At the rev-vdW-DF2 level, Pt3S8Sn in C2/m (biaxially strained by -1.2% in the (100) plane) shows an effective mass of electrons of 0.40 m_0.